Simulation summary

compound  space group  method  atomic volume [Å^3/atom]
Ge2Sb2S5  No. 8  PBEsol  22.8